C3N3Cl3 [C2/c]
functional: r2SCAN+rVV10 shifted to the HSE06 gap
static refractive index n(0): 1.79
optical permittivity ε_opt: 3.20
RI at 589 nm: 1.83
Δn (long-wavelength limit): 0.383
birefringence value (Δn) at λ = 589 nm: 0.417
V-number: 31